Simulation summary

zinc-blende indium monophosphide in F-43m, no. 216, beryllium–magnesium defect pair (BeIn–MgIn)
functional: HSE06
remark: shallow levels aren't counted
highest stable charge state: 0 e
most negative stable charge state: -2 e

β-anhydrous magnesium sulfate, carbon substituting for oxygen (CO), Wyckoff 8d, x = 0.12, y = 0.07, z = 0.34
functional: r²SCAN with HSE06 band edges
charge-state transition level (2+/+) referenced to the VBM: 2.51 eV
charge-state transition level (2+/+) under the CBM: 5.33 eV
charge-state transition level (+/0) referenced to the VBM: 3.48 eV
charge-state transition level (+/0) under the CBM: 4.36 eV
charge-state transition level (-/2-) referenced to the VBM: 5.45 eV
charge-state transition level (-/2-) under the CBM: 2.39 eV

grossite (monocalcium dialuminate), silicon substituting for aluminum (SiAl), 8f site at (0.16, 0.09, 0.8)
functional: HSE06
remark: further charges may be stable
charge-state transition level (+/-) referenced to the VBM: 5.69 eV
charge-state transition level (+/-) under the CBM: 0.13 eV

Ge, S migration by the interstitial mechanism, diamond-cubic, charge 0
functional: CCSD(T) embedded in RPA+
remark: The program warned of gap_may_close
3D migration barrier: 1.52 eV

bixbyite In2O3 in Ia-3, N on O's site next to a vacancy of O
functional: r2SCAN
metastable charge-state transition level (3+/2+) referenced to the VBM: 0.06 eV
metastable charge-state transition level (2+/+) referenced to the VBM: 0.26 eV

Y2Si4CN6 in P21/c, (010) surface, ending in Si over 2 N
functional: r2SCAN
computed forbidden gap width at the crystal surface: 2.51 eV

W$_{6}$Fe$_{7}$ μ phase(10-11) surface, top layer a half-occupied layer of Fe, then 2 Fe
functional: r2SCAN
surface energy σ: 3.13 J/m2

Ba2MgB6O12 in R-3, (10-11) surface, ending in O over O and 2 B
functional: r2SCAN
filled surface-state position with respect to the VB maximum: 0.22 eV
surface LUMO depth below the bulk conduction band minimum: 0.26 eV
mean in-plane tensile surface stress: -1.1 N/m

wurtzite zinc monoxide, tin substituting for zinc (SnZn)
functional: HSE06
remark: at or just beyond a band edge in HSE06
charge-state transition level (+/0) referenced to the VBM: 2.59 eV
charge-state transition level (+/0) under the CBM: -0.06 eV

Ba$_{8}$Pt$_{3}$P(0001) surface in R-3m, no. 166, top layer 4 Ba, then Pt$_{3}$P
functional: r²SCAN+rVV10
cleavage energy E$_{cl}$: 35.7 meV/Å²
mean in-plane tensile surface stress: 0.0 N/m

Ag$_{2}$BeSiTe$_{4}$(110) surface in I-4, no. 82, top layer a half-occupied layer of AgBe, then Te, from the bulk band edges
functional: HSE06
ionization potential (IP): 5.69 eV

α-NbPt$_{3}$(010) surface, top layer NbPt, then 2 Pt
functional: r2SCAN
work function Φ: 4.13 eV